With DFT-r2SCAN, we obtain for GdCrGe3 (P63/mmc, No. 194) a magnetization M of 0.00 Bohr magnetons per atom.

With DFT-r2SCAN, we obtain for Mo3Ge4Si2 (Pnma, No. 62) an energy relative to the most stable decomposition products of 2 meV per atom.

Calculations on ZnTe, doped with 10^15.8 cm⁻³ P, grown at 700 °C with anion share 0.3 with VASP (PBEsol) yield a log₁₀ of the hole density in cm⁻³ of 17.65, a log10 concentration at the solubility limit (at./cm³) of 19.87 and a dopant supersaturation of -1.18 eV.

With r²SCAN+U ΔSCF, scaled to measurement, we obtain for LiSrF3 (Pm-3m) an estimated lowest Eu²⁺ 4f→5d absorption energy of 3.59 eV.

Calculations on Li3AgRe4O8F16 (Pmm2, No. 25) with DFT-HSE06 yield a computed band gap Eg of 2.32 eV.

Calculations on GaSb with an AlSb content of 38% and zinc doping of 10^19.9 cm⁻³, for a growth temperature of 500 °C and an anion share of 0.55 with HSE (33% exact exchange) defect energies in mass action yield a log₁₀ of the hole density in cm⁻³ of 19.90, a log₁₀ of the concentration of compensating charges in cm⁻³ of 15.07, a log10 concentration at the solubility limit (at./cm³) of 20.14 and a dopant supersaturation of -0.103 eV.

Calculations on the (100) RhHg2 surface (P4/mmm, No. 123) with DFT-PBE yield a WF of 4.29 eV.

With DFT-r2SCAN, we obtain for MgRh2Ge (Fm-3m, No. 225) a density of 9.07 g/cc, an energy relative to the most stable decomposition products of -5 meV per atom, a cohesive energy (E_coh) of 4.76 eV/atom and a N(EF) of 0.27 per eV per atom.

Calculations on the (210) LaPtZn surface (Pnma, No. 62) with PET-MAD yield an E_ads(CH4, molecular) (MLIP energies and geometries) of -0.42 eV.

Calculations on CsHf2N3 (P63/mmc, No. 194) with r²SCAN+rVV10 yield a density of 9.75 g/cc and a cohesive energy (E_coh) of 6.32 eV/atom.

Calculations on Na2Ba2Ta3O10 (I4/mmm) with DFT-r2SCAN yield a cell volume per atom of 13.5 Å3/atom.

Calculations on NaTe2O4Cl (P4/mmm, No. 123) with r²SCAN+rVV10 yield an enthalpy of formation of -1.27 eV/atom.